Rh3In2S2 (R-3m) | r2SCAN | optical dielectric constant (real part, 633 nm) -0.80 | imaginary permittivity ε″ at 633 nm 17